First-principles data

| crystal | symmetry | system | theory | cell volume per atom [Å^3/atom] |
|---|---|---|---|---|
| SnWO5 | Pmn21 | -3% biaxial strain in the (010) plane | PET-OMat-S (machine-learned potential) | 13.9 |